## a Ge dangling bond (backed by three Ge) near the interface of GeO2 on Ge(001), 0.9 Å into the Ge from interface 1, total charge 0, reaction: Ge-H + NH3 → Ge-NH2 + H2
r²SCAN results
remark: one path at one site in one model; a route with other bond changes is lower; an end point may not be fully relaxed; only H's modes are counted; not checked against measurements
zero-point energy contribution to the forward reaction barrier for hydrogen (¹H): -0.200 eV
zero-point correction to the forward migration or reaction barrier for ²H: -0.141 eV
ΔE_ZPE,rev (H): -0.025 eV
ZPE correction to the reverse activation energy (D): -0.018 eV
ZPE(final state) − ZPE(initial state), H isotope: -0.174 eV
zero-point energy correction to the reaction energy, with deuterium: -0.123 eV